Within DFT (r2SCAN), the (010) surface of BiCaLaO<sub>6</sub>Sr (No. 7) is found to have a surface energy of 1.1 J/m².
tetragonal KNaMgSnSe4 (P-42c) was studied in hybrid DFT (HSE06), where its calculated least direct gap equals 2.86 eV.
The (0001) surface of Ru<sub>3</sub>W (No. 194) was studied in DFT (r2SCAN) (remark: on (0001), next to Ru and W), where its energy of H2O's fragments side by side in r2SCAN equals -1.50 eV.
The (101) surface of MnP-type TeZr was studied in DFT (r2SCAN) (remark: on (101), with the saddle 0.33 eV below the gas), where its barrier to splitting gaseous N2 in r2SCAN equals 0.00 eV.
The (10-11) surface of Pb<sub>13</sub>S<sub>14</sub>Tc (No. 148) was studied in r2SCAN+rVV10, where its surface energy equals 0.4 J/m².
ordered Ta<sub>0.25</sub>Nb<sub>0.75</sub>N (No. 187) was studied in DFT (r2SCAN), where its density equals 9.87 g/cm³, its cohesive energy equals 7.14 eV/atom and its states at Fermi level equals 0.062 per eV per atom.
ζ-Nb<sub>2</sub>O<sub>5</sub> was studied in the study of doping limits (r2SCAN, against HSE06's band edges), where its p-type doping limit above the valence-band top equals 1.81 eV and its n-type doping limit below the conduction-band bottom equals -0.35 eV.
Within hybrid DFT (HSE06), HgTiO3 (R-3c) is found to have a volume of 11 Å³ per atom.
Within DFT-PBEsol, PbPtY (No. 189) is found to have a shear modulus of 38 GPa and a Young's modulus of 101 GPa.
Ca<sub>2</sub>SnTe<sub>3</sub> (No. 164) was studied in DFT (r2SCAN), where its magnetic moment equals 0.0 μB per atom.
Within DFT (r2SCAN), the (0001) surface of RbHf3N4 (R-3m) is found to have a work function of 2.5 eV.
CrO<sub>6</sub>Sb<sub>2</sub> (No. 147) was studied in r2SCAN+U, where its formation energy equals -1.8 eV per atom.